Computed values

Q: What does AM05 give for NbWC$_{2}$ in Pmm2, No. 25 (1:1 superlattice)?
A: The N(E) within ~0.4 eV of E$_{F}$ is 0.581 states/eV per atom.

Q: What does OFR2 give for Mg$_{4}$Ag$_{6}$InHg in P2/m, No. 10 (1:1 superlattice)?
A: The N(E) within ~0.4 eV of E$_{F}$ is 0.246 states/eV per atom.

Q: What does LDA give for VO$_{2}$(R)?
A: The N(E) within ~0.4 eV of E$_{F}$ is 0.672 states/eV per atom, the spin polarization P close to the Fermi level is 45.52 % and the maximum spin magnetic moment on a single atom is 0.692 μB.

Task: estimate the OFR2 result for ordered Cs$_{0.5}$K$_{0.5}$TlPb in P4mm, No. 99.
Answer: N(E) within ~0.4 eV of E$_{F}$ 0.403 states/eV per atom

Q: What does OFR2 give for ordered AlSb$_{0.5}$As$_{0.5}$ in P$\bar{6}$m2, No. 187 (1:1 superlattice)?
A: The N(E) within ~0.4 eV of E$_{F}$ is 0.345 states/eV per atom.

Task: estimate the SCAN result for Mg$_{2}$CrMoN$_{4}$ in P$\bar{6}$m2, No. 187 (1:1 superlattice).
Answer: N(E) within ~0.4 eV of E$_{F}$ 0.081 states/eV per atom

Task: estimate the r2SCAN result for GdLuCu$_{2}$Si$_{2}$ in P$\bar{3}$m1, No. 164 (1:1 superlattice).
Answer: N(E) within ~0.4 eV of E$_{F}$ 0.337 states/eV per atom, spin polarization P close to the Fermi level 28.91 % and maximum spin magnetic moment on a single atom 6.845 μB

Q: What does r2SCAN give for V$_{2}$FeRu in Pmmm, No. 47 (3:3 superlattice) (remark: doubtful)?
A: The N(E) within ~0.4 eV of E$_{F}$ is 1.006 states/eV per atom, the spin polarization P close to the Fermi level is 7.06 % and the maximum spin magnetic moment on a single atom is 2.140 μB.